Computed values

the gas-phase dissociative electron attachment e⁻ + AlCl3(SMe2) → AlCl3⁻ + Me2S was studied in B2GP-PLYP-D3(BJ)//ωB97X-D3(BJ) (remark: not checked against measurements), where its thermochemical threshold energy at 0 K equals -0.01 eV. Within ωB97M-V//ωB97X-D3(BJ), the gas-phase dissociative ionization e⁻ + CFBr3 → CBr3⁺ + F + 2 e⁻ is found to have a thermochemical threshold energy at 0 K of 12.27 eV. Within ωB97M-V//ωB97X-D3(BJ), dissociative electron attachment to gas-phase Zn(allyl) yielding allyl⁻ and Zn (remark: not checked against measurements) is found to have a thermochemical threshold energy at 0 K of -0.46 eV. the gas-phase dissociative electron attachment e⁻ + ZnMe(NEt2) → Zn(NEt2)⁻ + CH3 was studied in r2SCAN-D4//ωB97X-D3(BJ) (remark: not checked against measurements), where its thermochemical threshold energy at 0 K equals 1.80 eV. the gas-phase electron-impact dissociative ionization RuHF3 + e⁻ → H⁺ + RuF3 + 2e⁻ was studied in B2GP-PLYP-D3(BJ)//ωB97X-D3(BJ) (remark: not checked against measurements; a ground state's spin is unsure), where its thermochemical threshold energy at 0 K equals 15.80 eV. the gas-phase dissociative electron attachment e⁻ + YCl2(SMe) → YCl2⁻ + SMe was studied in PBE0-D3(BJ)//ωB97X-D3(BJ) (remark: not checked against measurements), where its thermochemical threshold energy at 0 K equals 2.33 eV. the gas-phase dissociative ionization e⁻ + Si(OH)(OEt)2 → Si(OH)(OEt)⁺ + OEt + 2 e⁻ was studied in ωB97M-V//ωB97X-D3(BJ) (remark: not checked against measurements; a structure keeps a stray imaginary mode), where its thermochemical threshold energy at 0 K equals 11.28 eV. Within ωB97M-V//ωB97X-D3(BJ), the gas-phase ionizing electron–Cu(OAc)2 collision yielding Cu(OAc) + OAc⁺ + 2e (fragment ion rearranged) (remark: not checked against measurements) is found to have a thermochemical threshold energy at 0 K of 11.22 eV.